Simulation summary

Task: estimate the r2SCAN+rVV10 result for the beryllium oxide (0001)A [P6$_{3}$mc]/calcium stannate (0001) [R$\bar{3}$] interface.
Answer: work of separation 2.65 J/m², shortest distance across 1.82 Å and interface dipole 4.05 eV

Task: estimate the r²SCAN result for crystalline Os on amorphous ZrO2 (remark: a learned potential made the glass; this method failed its lab check).
Answer: effective work function 4.691 eV

Q: What does r2SCAN+rVV10 give for Fd-3m HfW2(110) on I-43d Bi4Si3O12(110)?
A: The shortest distance across is 1.95 Å and the interface dipole is -0.21 eV.

Q: What does r2SCAN with HSE06 band edges give for zinc telluride (110) with a Ta$_{3}$B$_{4}$ overlayer (remark: this method failed its lab check)?
A: The electron barrier is 0.83 eV and the hole barrier is 1.13 eV.

Task: estimate the r²SCAN result for silicon (001) with a lanthanum monosilicide overlayer, with H segregated at the interface.
Answer: interface energy 0.52 J/m²

Q: What does r2SCAN with hybrid band edges give for amorphous Ga$_{2}$Zr$_{2}$O$_{7}$ on top of 4H-SiC (remark: a learned potential made the glass; this method failed a lab check: barrier for electrons)?
A: The electron barrier is 0.231 eV.

Task: estimate the r2SCAN with HSE06 band edges result for largely disordered Zr$_{3}$Ru/amorphous hafnium oxide, with 2 O/nm² at the interface (remark: a learned potential made the glass; doubtful).
Answer: hole barrier 4.305 eV

Task: estimate the r2SCAN+rVV10 result for the barium molybdate (001) [I4$_{1}$/a]/cadmium sulfide (100) [F$\bar{4}$3m] interface.
Answer: work of separation 0.76 J/m², shortest distance across 2.41 Å and interface dipole -0.55 eV

Task: estimate the a dielectric-dependent hybrid + SOC result for potassium niobate/KTa$_{x}$Nb$_{1-x}$O$_{3}$ (x = 0.75) (substrate: K$_{0.5}$Ag$_{0.5}$NbO$_{3}$(001)) (remark: this method failed a lab check: barrier for electrons).
Answer: electron barrier from the first layer into the second 0.408 eV

Q: What does r²SCAN give for largely disordered Ni$_{3}$Hf/amorphous hafnium oxide (remark: a learned potential made the glass; this method failed its lab check)?
A: The effective work function is 3.778 eV.

Q: What does r2SCAN+rVV10 give for a titanium nitride (001) coating on Ca-terminated calcium titanate (010)?
A: The spacing is 2.14 Å.

Q: What does r²SCAN give for amorphous scandium tantalate on top of gallium nitride (remark: a learned potential made the glass)?
A: The insulator density is 5.611 g/cm³ and the insulator's optical permittivity is 3.879.

Q: What does r²SCAN give for crystalline Ta$_{3}$WC$_{4}$/amorphous zirconia, with 4.5 O/nm² at the interface (remark: a learned potential made the glass)?
A: The work function of the parted electrode is 6.727 eV.

Q: What does r2SCAN+rVV10 give for the titanium dioxide (101) [P4$_{2}$/mnm]/platinum (111) [Fm$\bar{3}$m] interface, which rearranged (remark: an idealized interface; this method failed its lab check)?
A: The inverse interface capacitance with frozen ions is -0.9 m²/F and the added equivalent oxide thickness with frozen ions is -0.3 Å.

Task: estimate the HSE result for Be_In at the Au(001)/InP(001) interface (at a coverage of 1.43 × 10¹⁴ atoms cm⁻²) (remark: an idealized interface; the same calculation in r2SCAN failed its lab check on Si and Ge).
Answer: energy relative to the main interface site (in place of In, in the interior of InP) 0.72 eV and energy relative to the main interface site (in place of In, in the third atomic layer of InP) 0.00 eV

Task: estimate the r2SCAN+rVV10 result for the lead selenide (100) [Fm$\bar{3}$m]/MgRh$_{2}$O$_{4}$ (100) [Fd$\bar{3}$m] interface.
Answer: work of separation 1.42 J/m², shortest distance across 2.26 Å and interface dipole -1.30 eV